Calculations on Mg2CdZnO4 (Cmmm) with B3PW91 (remark: doubtful: it includes the strain energy of another functional's geometry) yield an energy of mixing from Cd3ZnO4 and Mg3ZnO4 in the Cmmm structure of 66.54 meV/atom.

Calculations on ZnCd₂MgO₄ (No. 65) with hybrid DFT (HSE06) (remark: doubtful: it includes the strain energy of another functional's geometry) yield an energy of mixing from Cd3ZnO4 and Mg3ZnO4 in the Cmmm structure of 85.06 meV/atom.